We ran r²SCAN+SOC on Si substituting for Sn in Ca3Pd4Sn2 in C2/m (1 in 8) (remark: doubtful) and found that its density of states within about 0.4 eV of the Fermi level is 0.421 states/eV per atom.